Computed values

1. H-covered 3C-SiC(001)-2×1, band of the bend of SiH bonded to two C and Si (the higher in wavenumber of 2 such; 3 modes per cell) at the reacting site before the step CH3(g) + H* → CH4(g) (at a surface Si atom), 1.5 nm² cell: GGA-PBEsol (remark: not checked against measurements; less sure, as it couples to atoms that were held) infrared intensity (per cell, field normal to the surface) 0.2 km/mol
2. gaseous Ga(O)H, name: hydridooxogallium: ωB97X-D3(BJ) Hirshfeld charge on the Ga atom 0.58 e, Hirshfeld charge on the O atom -0.52 e, Hirshfeld charge on the H atom -0.06 e
3. anatase-type TiO₂ containing 1 oxygen vacancy and 2 Ti-site Dy for every 12 formula units, lowest arrangement found, stress-free, space group P1: r2SCAN+rVV10 (remark: not checked against measurements; the anatase cell is partly reconstructed) effective coordination number of Dy 6.8, largest displacement of Dy from its ideal site 0.85 Å, largest displacement of O from its ideal site 1.31 Å
4. Ruddlesden-Popper Ca3Hf2O7, stress-free, space group Cmc21: r2SCAN+rVV10 (remark: not checked against measurements) share of O in the valence band edge 0.94, share of Hf in the conduction band edge 0.77, share of Ca in the conduction band edge 0.16, share of O in the conduction band edge 0.07
5. gaseous borazine, B atom (bonded to H and 2 N; one of 3 alike), isolated molecule: RPBE ΔSCF on r2SCAN+rVV10 geometries core-level B 1s binding energy (from the vacuum level, calibrated to one measured line) 196.30 eV, core-level B 1s binding-energy shift (relative to B bonded to 3 Cl in gaseous BCl3) -3.68 eV
6. the reaction Rh(hfac)(CO)2(g) + 4 O3(g) + 1/2 H2(g) → Rh(s) + CF3CHO(g) + CF2O(g) + 2 CO2(g) + 2 CO(g) + 4 O2(g) + HF(g), hfac: hexafluoroacetylacetonate: rev-vdW-DF2 (remark: this method missed its lab check, putting depositions too far uphill) electronic reaction energy -12.01 eV, reaction free energy with each gas at 1 bar (200 °C) -16.19 eV, reaction free energy with each gas at 1 bar (300 °C) -17.04 eV, reaction free energy with each gas at 1 bar (400 °C) -17.87 eV
7. pristine Cu(111), bis(ethylcyclopentadienyl)ruthenium adsorbed on a full inhibitor layer of acetylacetone (enol) (bound by Hacac → C5H7O2* + ½ H2; 2.7 per nm²), 1.48 nm² cell: optB88-vdW//r2SCAN+rVV10 (remark: not checked against measurements) molecular adsorption energy (negative if bound) -0.89 eV
8. rutile (101) TiO₂/SiO₂ SL, 2 and 2 cation planes in turn, stress-free, space group P21/c, the ideal rutile cell's axes, single domain at 0 K and fixed strain: r2SCAN+rVV10 with PBEsol's Born charges and ε∞ (remark: this method missed its lab check; undoped rutile TiO2 comes out much too soft) mean static permittivity 31.1, static permittivity normal to the layers 23.9, static permittivity along a 30.0, static permittivity along b 41.2, static permittivity along c 22.0